- AuInSe2 in I-42m, temperature: 300, doping: 20: r²SCAN complexity factor (n-type, 10²⁰ carriers/cm³, 300 K) 0.8, n-type PF_best/PF_worst at 300 K and the optimal doping for the best axis 1.1, complexity factor Nv*K* at a hole doping level of 10²⁰ cm⁻³ and T = 300 K 2.1, p-type PF_best/PF_worst at 300 K and the optimal doping for the best axis 5.7
- rhombohedral Ag3BiSe3 in R3c, temperature: 300, doping: 20: r²SCAN complexity factor (n-type, 10²⁰ carriers/cm³, 300 K) 2.7, n-type PF_best/PF_worst at 300 K and the optimal doping for the best axis 1.4, complexity factor Nv*K* at a hole doping level of 10²⁰ cm⁻³ and T = 300 K 0.9, p-type PF_best/PF_worst at 300 K and the optimal doping for the best axis 2.1
- orthorhombic ScInTe3 in Cmc21, temperature: 300, doping: 20: r²SCAN complexity factor (n-type, 10²⁰ carriers/cm³, 300 K) 4.1, n-type PF_best/PF_worst at 300 K and the optimal doping for the best axis 369.2, complexity factor Nv*K* at a hole doping level of 10²⁰ cm⁻³ and T = 300 K 1.0, p-type PF_best/PF_worst at 300 K and the optimal doping for the best axis 1.9
- monoclinic Cu2GeSe2S in Cc, temperature: 300, doping: 20: r²SCAN complexity factor (n-type, 10²⁰ carriers/cm³, 300 K) 2.2, n-type PF_best/PF_worst at 300 K and the optimal doping for the best axis 1.4, complexity factor Nv*K* at a hole doping level of 10²⁰ cm⁻³ and T = 300 K 3.4, p-type PF_best/PF_worst at 300 K and the optimal doping for the best axis 7.7, two-signed Seebeck coefficient S (T = 300 K) -7 μV K⁻¹
- Ba2ZnSb2 in Ibam, temperature: 300, doping: 20: r²SCAN complexity factor (n-type, 10²⁰ carriers/cm³, 300 K) 1.8, n-type PF_best/PF_worst at 300 K and the optimal doping for the best axis 2.2, complexity factor Nv*K* at a hole doping level of 10²⁰ cm⁻³ and T = 300 K 1.9, p-type PF_best/PF_worst at 300 K and the optimal doping for the best axis 2.6